Simulation summary

Formula  Case  Functional  Remark  Result
amorphous In-Zn oxide (In:Zn = 1:5)  Zn atom (neighbours O at 1.90, 1.99, 2.03 and 2.06 Å; nearest metal Zn at 2.68 Å; 2.35 Å from the defect) at interstitial H (charge +1; as a hydroxyl; nearest metals Zn at 2.3 Å, Zn at 2.4 Å, In at 2.5 Å, In at 2.7 Å and Zn at 2.9 Å)  DFT (r2SCAN)  such values missed their lab check; a learned potential made the glass  quadrupole coupling C_Q of ⁶⁷Zn -25.4 MHz; field-gradient asymmetry η 0.48
amorphous Ga-Zn mixed oxide with a molar Ga-to-Zn ratio of 2:1  Zn atom (bonded to 4 O; 2.60 Å from the defect) at interstitial H (charge +1; as a hydroxyl; nearest metals Ga at 2.3 Å, Ga at 2.4 Å, Ga at 2.6 Å, Zn at 2.6 Å and Zn at 3.0 Å)  HSE06 on r²SCAN geometries  such values missed their lab check; a learned potential made the glass  quadrupole coupling C_Q of ⁶⁷Zn 25.9 MHz